DFT results

formula & space group & system & method & result \\
\hline
NaMn3AlO8 & P-1, triclinic & - & HSE06 hybrid DFT & energy of formation -2.00 eV per atom \\
Pb2PoS & P63/mmc, hexagonal & start: HSE06 & G0W0 from HSE06 with spin-orbit coupling & margin of the class by G0W0 0.52 eV; inversion energy by G0W0 (negative if inverted) -0.52 eV; lasting inversion energy by G0W0 -0.52 eV \\
Al2CS & P-3m1, trigonal & - & r²SCAN+rVV10 & net moment 0.00 μB per atom \\
Fe5SiB2 & I4/mcm & (102) surface & DFT (PBEsol) & work function 4.89 eV \\